DFT results

With PBEsol, we obtain for Ag-site Li (4-fold site) in Al₂Ag₂La [Cmme] (1 out of 12) an electronic DOS in a window of about ±0.4 eV centered on the Fermi energy of 0.624 states/eV per atom.

With r2SCAN, we obtain for the (11-20) surface of InAl2BAs4 [R3m] (3.9 Å film) a conduction band minimum below the vacuum level of 3.62 eV.

Calculations on a neutral Sb self-interstitial in paraelectric SbSI (24-atom supercell, elemental reference states) with r²SCAN+D3(BJ) yield a ΔEf of 3.06 eV.

Calculations on Al₂GaInCu₄S₈ [Amm2] with r2SCAN yield a volume per atom of 19.0 A^3/atom.

Calculations on In-site Sn in In₆AuSr₂ [P3̄m1] (1 out of 36) with r2SCAN (remark: doubtful: the k-mesh, or the interpolation on it, may be too coarse) yield a substitution energy of -0.09 eV.

Calculations on the (001) surface of Pt5P2 [C2/c] (3.7 Å film) with PET-OMAD-S (machine-learned potential) yield a surface energy of 1.60 J/m^2.

Calculations on a (112̄0) slab of Al₃Cu₃Pt₄ [P3m1] (4.2-Å-thick slab) with r2SCAN yield a calculated energy gap of 0.00 eV.

Calculations on a freestanding sheet of PtNbS₂Se₂ [Pm] (3 monolayers) with optB88-vdW (remark: doubtful) yield a work function Φ of 5.15 eV.

With M06-2X, we obtain for In₄AgCuAs₂Te₄ [C222] a calculated energy gap of 3.01 eV.

With PBEsol, we obtain for a (110) slab of CrNaCs₂F₆ [Fm3̄m] (9.2-Å-thick slab) a conduction band minimum below the vacuum level of 2.65 eV.

Calculations on BaN₃Br [P2₁/m] with r2SCAN yield a me* of 0.96 m0.

With HISS, we obtain for a (110) slab of Al₄V₅ [I4/mmm] (12.2-Å-thick slab) (remark: doubtful: it includes the strain energy of another functional's geometry) a surface energy of 2.06 J/m^2.